Simulation summary

formula  symmetry  case  method  result
YVNi2Sn2  R3m  -  r2SCAN  me* 0.73 m₀
Au5W  No. 189  (0001) in-plane biaxial strain of +2.4%, no out-of-plane cell relaxation  PBEsol  DOS within ~0.2 eV of EF 0.594 states/eV per atom; energy difference ΔE with respect to the unstrained lattice 25.02 meV atom⁻¹; average in-plane stress (tensile positive) 9.307 GPa
Ga3Y2  No. 63  -  r2SCAN+SOC  formation energy -0.78 eV/atom
ordered AgGe0.5Si0.5Te2  No. 42  ε = +2% along [001], all other strain components zero  HSE06  calculated band-gap energy 0.63 eV
Au2GeSe3  Cmc21  +1.5% biaxial strain in the (100) plane  r2SCAN+D3(BJ)  distance from gold to the furthest atom in its first coordination sphere 2.443 Å; strain perpendicular to the (100) plane -2.299 %
CdNi6Ta  No. 123  -  HSE06  DOS within ~0.2 eV of EF 0.288 states/eV per atom
GaLiNaS4Sb  No. 10  -  HSE06  avg. NN distance at the Ga site (6 neighbors) 2.504 Å
NbPdTaTe6  No. 8  -  rVV10  atomic volume 28.3 A^3/atom